Ca$_{4}$F$_{5}$N (P2/m) by r2SCAN+rVV10 => atomic volume 14.1 Å3/atom